{"formula": "C₉H₅N", "sg": "#2", "case": "at 2 GPa", "xc": "rVV10", "remark": "doubtful", "conduction-band effective mass [m_0]": 2.73}
{"formula": "Rb₃SeTaTe₃", "sg": "#160", "xc": "TASK", "conduction-band effective mass [m_0]": 1.27}
{"formula": "Cs3AsS4", "sg": "I-43m", "xc": "AM05", "conduction-band effective mass [m_0]": 0.64}
{"formula": "Ge₂O₅Zn", "sg": "#15", "xc": "PBEsol", "conduction-band effective mass [m_0]": 0.25}
{"formula": "BInNa₂S₄", "sg": "#82", "xc": "WC", "conduction-band effective mass [m_0]": 0.34}
{"formula": "SbInO3", "sg": "Cm", "xc": "LDA", "conduction-band effective mass [m_0]": 0.43}
{"formula": "Al₂B₃N₇Sc₂", "sg": "#44", "xc": "vdW-DF-C09", "conduction-band effective mass [m_0]": 0.52}
{"formula": "Cs2MgCdAg2S4", "sg": "C222", "xc": "WC", "conduction-band effective mass [m_0]": 0.38}
{"formula": "C18H15BrF3NO", "sg": "P1", "xc": "HSE06+D3(BJ)", "conduction-band effective mass [m_0]": 1.93}
{"formula": "CuGaOS", "sg": "P21/c", "xc": "r2SCAN", "conduction-band effective mass [m_0]": 0.18}
{"formula": "CdLiPtV", "sg": "#216", "xc": "HSE12+SOC", "conduction-band effective mass [m_0]": 5.64}
{"formula": "chalcopyrite AgInS2", "sg": "I-42d", "case": "-1% uniaxial strain along [110]", "xc": "PBEsol", "remark": "doubtful: the gap is so narrow that the bands may be inverted", "conduction-band effective mass [m_0]": 0.06}
{"formula": "C₆H₁₂N₂S₄", "sg": "#2", "xc": "PBEsol+D3(BJ)", "remark": "doubtful", "conduction-band effective mass [m_0]": 0.55}
{"formula": "Cd₂HgS₄Zn", "sg": "#8", "xc": "r2SCAN", "conduction-band effective mass [m_0]": 0.13}
{"formula": "C₁₀H₈I₂N₂Pt", "sg": "#15", "case": "at 4 GPa", "xc": "r²SCAN+D3(BJ)", "remark": "doubtful", "conduction-band effective mass [m_0]": 2.51}
{"formula": "α-B", "case": "+2.4% biaxial strain in the (11-20) plane, other dimensions held", "xc": "HSE06", "conduction-band effective mass [m_0]": 0.57, "lab value": "unstrained B (β-rhombohedral, R-3m): electron mass = 4.5 m_e"}